Computed values

SrMg<sub>5</sub>P<sub>4</sub> (No. 164), (11-20) face, 8.4 Å thick by HSE06 → mean distance to the nearest neighbour 2.585 Å, distance between the film's outermost nuclei 6.599 Å, shortest distance between two atoms 2.494 Å
PbTiO<sub>3</sub> (No. 11) by PBEsol → hole mass (harmonic mean over directions) 1.112 m_e
WN<sub>2</sub> (No. 181), (11-20) face, 9.7 Å thick by HSE06 → calculated band gap 0.00 eV
CuS2 (R-3m), (11-20) surface, 12.7 Å film by PBEsol → density of states within about 0.2 eV of the Fermi level 0.453 states/eV per atom
Ni<sub>5</sub>GeSi (No. 123) by BLYP → density of states within about 0.4 eV of the Fermi level 0.423 states/eV per atom
Sc7Rh2Se2 (Imm2), (010) surface, 7.0 Å film by HSE06 (remark: doubtful: it includes the strain energy of another functional's geometry) → surface energy 1.87 J/m2
Co<sub>2</sub>AgAl (No. 187), (11-20) face, 4.0 Å thick by HISS (remark: doubtful: it includes the strain energy of another functional's geometry) → surface energy 1.35 J/m2
SnHgS<sub>2</sub> (No. 164), (10-10) face, 12.6 Å thick by SOGGA → calculated smallest direct gap 0.666 eV
Al8P3As2Sb3 (Cm), Si substituting for As (site 1 of 2), 1 in 4 by PET-OMAD-S (machine-learned potential) → substitution energy 1.62 eV
CuSbSe (No. 198), Mn on the Cu site, dopant: Mn, 25% by PBEsol → lattice constant a 6.185 Å, mean distance from the doped site to its 6 nearest neighbours 2.495 Å, change in volume per atom -1.511 %
YbFe<sub>2</sub>Ge<sub>2</sub> (No. 139), (100) face, 7.7 Å thick by PBEsol (remark: doubtful) → density of states within about 0.2 eV of the Fermi level 1.344 states/eV per atom, spin polarisation near the Fermi level -34.99 %
SbTe (P-3m1), Fe substituting for Sb (site 2 of 3), 1 in 24 by rVV10 (remark: doubtful: the moment doesn't fit the electron count, so bands are partly filled on this k-mesh) → net spin moment of the cell 3.748 μB, largest spin moment on one atom 3.179 μB
HfSn<sub>4</sub>S<sub>6</sub>Se<sub>4</sub> (No. 156), neutral S vacancy defect (site 3 of 6), 45-atom cell, chemical potentials of the pure elements by r2SCAN+D3(BJ) → defect formation energy 1.89 eV
MgPo (No. 216) by HSE06 → volume 36.8 Å³/atom
LiIrPb2O6 (R3) by WC → density of states within about 0.4 eV of the Fermi level 0.371 states/eV per atom
layered LiNbO<sub>2</sub>, Ge on the Li site, on 1 of 8 sublattice sites by HSE06 → calculated widest gap near the Fermi level 2.233 eV, calculated gap between filled and empty levels 0.000 eV